Simulation summary

PBEsol+DMFT gives orthorhombic InTi3O (space group Cmmm, no. 65) a largest long-lived d-shell local moment in the paramagnetic state of 0.220 Bohr magnetons, a maximum short-time (τ = 0) d-shell moment of 1.642 Bohr magnetons and a quasiparticle mass renormalisation of 1.296. PBEsol+DMFT predicts that hexagonal Al4NbZr (space group P6/mmm, no. 191) has a largest long-lived d-shell local moment in the paramagnetic state of 0.499 Bohr magnetons, a maximum short-time (τ = 0) d-shell moment of 1.814 Bohr magnetons and a quasiparticle mass renormalisation of 1.263. PBEsol+DMFT predicts that tetragonal CrVSe2 (space group P-4m2, no. 115) has a largest long-lived d-shell local moment in the paramagnetic state of 0.180 Bohr magnetons, a maximum short-time (τ = 0) d-shell moment of 2.014 Bohr magnetons and a quasiparticle mass renormalisation of 1.340. PBEsol+DMFT gives cubic ZnCo2Nb (space group Fm-3m, no. 225) a largest long-lived d-shell local moment in the paramagnetic state of 0.384 Bohr magnetons, a maximum short-time (τ = 0) d-shell moment of 1.733 Bohr magnetons and a quasiparticle mass renormalisation of 1.664. PBEsol+DMFT predicts that fergusonite LuNbO4 (space group C2/c) has a largest long-lived d-shell local moment in the paramagnetic state of 0.062 Bohr magnetons and a maximum short-time (τ = 0) d-shell moment of 1.373 Bohr magnetons. PBEsol+DMFT predicts that tetragonal PdNbTa (space group P4/nmm, no. 129) has a largest long-lived d-shell local moment in the paramagnetic state of 0.112 Bohr magnetons, a maximum short-time (τ = 0) d-shell moment of 1.727 Bohr magnetons and a quasiparticle mass renormalisation of 1.050. PBEsol+DMFT gives tetragonal HgRhZr2 (space group P4/mmm, no. 123) a largest long-lived d-shell local moment in the paramagnetic state of 0.105 Bohr magnetons, a maximum short-time (τ = 0) d-shell moment of 1.242 Bohr magnetons and a quasiparticle mass renormalisation of 1.032. PBEsol+DMFT predicts that CoSi2 (space group P4/mmm) has a largest long-lived d-shell local moment in the paramagnetic state of 0.198 Bohr magnetons, a maximum short-time (τ = 0) d-shell moment of 1.299 Bohr magnetons and a quasiparticle mass renormalisation of 1.322.